DFT results

formula  symmetry  system  functional  result
SnTe<sub>2</sub> (tin ditelluride)  -  isolated sheet  r²SCAN  avg. NN distance r<sub>NN</sub> 2.949 Å; thickness d from the bottommost to the topmost atom 3.480 Å; a 4.123 Å; ⟨d⟩ from the Te site to its 3 NNs 2.949 Å
InSc2BN4  Cm  +1.5% biaxial strain in the (010) plane, other dimensions held  GGA-PBEsol  avg. NN distance r<sub>NN</sub> 1.843 Å; shortest Sc–X distance (X in the first shell) 2.030 Å; longest Sc bond length in the first coordination shell 2.405 Å
rhombohedral NaLuS<sub>2</sub> (sodium lutetium sulfide)  R-3m, rhombohedral  lattice parameters set to NaSmS<sub>2</sub> values  DFT-LDA  avg. NN distance r<sub>NN</sub> 2.753 Å; ⟨d⟩ from the Lu site to its 6 NNs 2.697 Å
tetragonal Rb<sub>2</sub>PdAgF<sub>6</sub>  I4/mmm, tetragonal  -3% [001] uniaxial strain, lateral dimensions fixed  GGA-PBEsol  avg. NN distance r<sub>NN</sub> 2.253 Å; shortest Ag–X distance (X in the first shell) 2.199 Å; longest Ag bond length in the first coordination shell 2.251 Å
monoclinic Co<sub>2</sub>GeSi  P2<sub>1</sub>, monoclinic  +4.5% shear deformation between [001] and [010]  GGA-PBE  avg. NN distance r<sub>NN</sub> 2.338 Å; shortest Co–X distance (X in the first shell) 2.301 Å; longest Co bond length in the first coordination shell 2.892 Å
WSeTe  -  isolated sheet  GGA-PBEsol  avg. NN distance r<sub>NN</sub> 2.586 Å; thickness d from the bottommost to the topmost atom 3.772 Å; a 3.382 Å; lattice constant b 5.832 Å; ⟨d⟩ from the W site to its 6 NNs 2.620 Å
rhombohedral Eu<sub>2</sub>SeTe  R-3m, rhombohedral  +1.6% (0001) biaxial strain, out-of-plane dimension fixed  GGA-PBE  avg. NN distance r<sub>NN</sub> 3.152 Å; shortest Te–X distance (X in the first shell) 3.259 Å; longest Te bond length in the first coordination shell 3.259 Å
triclinic ZrW<sub>3</sub>O<sub>8</sub>  P1, triclinic  lattice parameters set to Hf<sub>3</sub>ZrO<sub>8</sub> values  GGA-PBEsol  avg. NN distance r<sub>NN</sub> 2.059 Å; ⟨d⟩ from the W site to its 7 NNs 2.114 Å
rutile VO2  P42/mnm  +2% uniaxial strain along [001], other dimensions held  GGA-PBEsol  avg. NN distance r<sub>NN</sub> 1.928 Å; shortest O–X distance (X in the first shell) 1.928 Å; longest O bond length in the first coordination shell 1.934 Å
hexagonal RuCo<sub>5</sub>Cu  P-6m2, hexagonal  +3.6% shear deformation between [0001] and [1-100]  GGA-PBE  avg. NN distance r<sub>NN</sub> 2.459 Å; shortest Co–X distance (X in the first shell) 2.404 Å; longest Co bond length in the first coordination shell 2.660 Å
rhombohedral Ge<sub>2</sub>BiSbS<sub>5</sub>  R3m, rhombohedral  +1.6% [0001] uniaxial strain, lateral dimensions fixed  rev-vdW-DF2  avg. NN distance r<sub>NN</sub> 2.645 Å; shortest S–X distance (X in the first shell) 2.528 Å; longest S bond length in the first coordination shell 3.006 Å
NaSbBr4  -  sheet  GGA-PBEsol  avg. NN distance r<sub>NN</sub> 2.813 Å; thickness d from the bottommost to the topmost atom 3.290 Å; a 4.097 Å; lattice constant b 7.351 Å; ⟨d⟩ from the Na site to its 6 NNs 2.957 Å
ZnAu<sub>2</sub>SiS<sub>4</sub>  -  isolated sheet  GGA-PBE  avg. NN distance r<sub>NN</sub> 2.236 Å; thickness d from the bottommost to the topmost atom 4.895 Å; a 6.440 Å; lattice constant b 7.509 Å; ⟨d⟩ from the Zn site to its 6 NNs 2.594 Å
monoclinic ScGaAl<sub>2</sub>N<sub>4</sub>  Pm, monoclinic  +4.5% (010) biaxial strain, out-of-plane dimension fixed  GGA-PBEsol  avg. NN distance r<sub>NN</sub> 1.973 Å; shortest Al–X distance (X in the first shell) 1.939 Å; longest Al bond length in the first coordination shell 2.027 Å
InAl5N5P  P3m1  on the lattice of GaAl5N5P  DFT-LDA  avg. NN distance r<sub>NN</sub> 1.943 Å; ⟨d⟩ from the In site to its 4 NNs 2.412 Å
Ga<sub>2</sub>TeSe  -  isolated sheet, biaxial strain ε<sub>∥</sub> = +1%  GGA-PBEsol  avg. NN distance r<sub>NN</sub> 2.510 Å; thickness d from the bottommost to the topmost atom 4.855 Å; shortest Se–X distance (X in the first shell) 2.526 Å; longest Se bond length in the first coordination shell 2.526 Å